According to LAK on r2SCAN geometries, bulk ZnO (P63mc) in which vanadium occupies 2.78% of the zinc positions (impurity density 1.2×10²¹ cm⁻³) (periodically repeated neutral dopants, lattice constants fixed at the undoped r2SCAN values, no SOC) (remark: the same calculation in HSE06 missed its lab check) has a computed shift in bandgap energy from the undoped to the doped crystal (host-like band edges) of 0.044 eV. At the TASK on r2SCAN geometries level, Be-doped ZnO (P63mc, 1.39% of Zn sites substituted, 5.9×10²⁰ cm⁻³) (periodically repeated neutral dopants, lattice constants fixed at the undoped r2SCAN values, no SOC) (remark: the same calculation in HSE06 missed its lab check) shows a computed shift in bandgap energy from the undoped to the doped crystal (host-like band edges) of 0.035 eV. According to r2SCAN, Cd-doped AlAs (F-43m, 6.8×10²⁰ cm⁻³, 3.12% of Al sites substituted) (periodically repeated neutral dopants, lattice constants fixed at the undoped r2SCAN values, no SOC) (remark: the same calculation in HSE06 missed its lab check) has a computed shift in bandgap energy from the undoped to the doped crystal (host-like band edges) of -0.086 eV. At the HSE06 on r2SCAN geometries level, Zn2SnO4 (P4122) with 25% Ce substitution for Sn (3.1×10²¹ cm⁻³) (periodically repeated neutral dopants, lattice constants fixed at the undoped r2SCAN values, no SOC) (remark: this method missed its lab check; other states lie between the host-like edges) shows a computed shift in bandgap energy from the undoped to the doped crystal (host-like band edges) of 0.320 eV.